Simulation summary

compound  space group  system  functional  remark  result
ordered Na0.5Li0.5C  C2  -  PBE0  -  calculated largest energy gap near the Fermi level 5.455 eV; calculated highest occupied to lowest unoccupied eigenvalue gap 5.455 eV
ZnPS3  C2/m  freestanding sheet, 2-layer-thick film  HSE06@PBE  -  calculated smallest direct gap 3.526 eV
ordered In0.4Al0.6As0.8Sb0.2  Cm  -  r2SCAN  -  hole effective mass (harmonic mean over directions) 0.186 m0
MgHg2Te3  I-4m2  (100) surface, 9.2 Å film  PBE+D3(BJ)  doubtful: it includes the strain energy of another functional's geometry  surface energy per unit area 0.32 J m⁻²
YVAs4  Pmn21  -  PET-OMat-S (machine-learned potential)  -  ΔEf -0.52 eV/atom
AlBAs2  -  slab cut parallel to the (11-20) plane, t_film ≈ 9 Å, surface ∥ parent {110}_cubic, outermost As → P  WC  -  CBM depth below vacuum 4.70 eV
ordered Ga0.5Al0.5Sb0.25As0.75  Fmm2  -  PET-OMAD-S (machine-learned potential)  -  K0 61 GPa
TaNbN  P31m  C_{N} center (site 2 of 2), substituted fraction x = 1/9  PBEsol  -  electronic density of states near the Fermi level (within about 0.4 eV) 0.366 states/eV per atom